Al4Sb3As [P-43m], interstitial Ag, an ordered alloy by hybrid DFT (HSE06) -> nearest-neighbour Ag–Al distance, charge state +1 2.78 angstrom